formula & case & functional & remark & result \\
\hline
α-cristobalite SiO2(101) with 4.9 single silanols per nm² & C atom (in C3H8ClOSi; bonded to 3 H and C) of the adsorbed product of the step O-Si(nPr)Cl2* + H2O → O-Si(nPr)Cl(OH)* + HCl (earlier: Si(nPr)Cl3 binds at O-H and loses Cl as HCl), coverage 0.61 per nm² & r²SCAN ΔSCF on r²SCAN+rVV10 geometries & not checked against measurements; the product may have lower forms & core-level C 1s binding-energy shift (relative to C bonded to 3 H and C in gaseous Si(nPr)Cl3) -0.83 eV; initial-state part of the C 1s shift (relative to C bonded to 3 H and C in gaseous Si(nPr)Cl3) -0.17 eV; final-state (screening) part of the C 1s shift (relative to C bonded to 3 H and C in gaseous Si(nPr)Cl3) -0.66 eV \\
pristine ruthenium (0001) substrate & C atom (in C8H8O2Ru; bonded to H, 2 C and Ru; one of 4 alike) of reacted tricarbonyl(1,3-cyclohexadiene)ruthenium (split into C8H8O2Ru (on Ru) and CO (on Ru)), adsorbed at an areal density of 0.99/nm² & RPBE ΔSCF on r²SCAN+rVV10 geometries & not checked against measurements; other products may be lower; a charge-transfer final state, so the main line may lie higher & core-level C 1s binding-energy shift (relative to C bonded to H, 2 C and Ru in gaseous Ru(chd)(CO)3, 1.43, 1.51 and 2.22 Å from its heavy neighbours, after adding the adsorbate-free surface's work function) -1.17 eV \\